Simulation summary

Cs2CdNiF6 (#225), neutral F interstitial (F_i), 30-site supercell | HSE06 (remark: not the ground state) | calculated width of the largest electronic gap close to EF: 3.879 eV | calculated gap between the highest occupied and lowest unoccupied levels: 0.795 eV | total magnetization of the cell: 7 μB | highest spin moment of any atom: 1.873 μB